rutile GeO2, hydrogen–arsenic defect pair (H_i–As_Ge), charge +1, spin 1/2, about C1 symmetry, nucleus: Ge with 6 O at 1.85 to 1.91 Å, 3.41 Å from the atom with the most spin; r²SCAN on HSE06 geometries (remark: this charge is never the stable one); ⁷³Ge quadrupolar coupling constant: 15.8 MHz; site spin magnetisation (Voronoi-cell integration): 0.006 electrons